First-principles data

transition-state theory on HSE06-D3(BJ)//r²SCAN+rVV10 gives H2 adsorbed on amorphous SiO2 with 4.1 OH per nm², carrying the product of O-H* + Mo(C6H6)2 → O-Mo(C6H6)(C6H6·H)* (slab cell with a surface area of 1.45 nm²) (remark: not checked against measurements; one patch of a glass that a learned potential made; the precursor's own reaction is doubtful; the slab has a lower form) a log10 of the rate constant for non-dissociative desorption in s⁻¹ at 350 °C of 13.1 and a log10 of the rate constant for non-dissociative desorption in s⁻¹ at 450 °C of 13.1.